Calculated properties

DFT (PBEsol) predicts that V3Co9Si4 in Pm-3m, #221 has a G-modulus of 54 GPa and a modulus of elasticity of 151 GPa.